We ran rVV10 on In4 S3 Se5 in Cm and found that its crystal density is 5.110 g cm⁻³, its average distance from each atom to its closest neighbor is 2.537 Å, its a-axis length is 22.07 Å, its b is 3.928 Å, its cell length c is 7.335 Å and its β angle of the conventional unit cell is 103.7 deg.

When the (0001) surface of NpBr3 in P63/m (4.4 Å film) is calculated with PBEsol+SOC, the largest local magnetic moment (spin contribution) is 3.631 μB and the magnitude of the largest atomic orbital magnetic moment is 4.563 μB.

When Hf_Mo in Mo1 Pd1 Ti2 in P4/mmm (1 of 8 replaced) is calculated with optB86b-vdW, the density of states N(E) averaged over approximately EF ± 0.4 eV is 0.809 states/eV per atom.

When an Au1 Bi1 Sr1(11-20) slab in P-6m2 (14.3 Å thick film) is calculated with HSE06 (remark: doubtful: it includes the strain energy of another functional's geometry), the E_surf is 0.58 J/m2.